DFT results

Task: estimate the r2SCAN+U result for MnO₄Pd (space group Fdd2).
Answer: lead of parallel spins over the best other order -9 meV per magnetic atom

Q: What does r2SCAN meta-GGA give for Al₆Ba₃O₁₆Si₂ (space group C2)?
A: The volume is 15 Å³/atom.